Calculated properties

- zinc-blende GaAs (F-43m), Hf on Ga's site, neutral, 1 unpaired electron: DFT-r2SCAN distance of the hafnium atom from its nominal lattice position 0.00 Å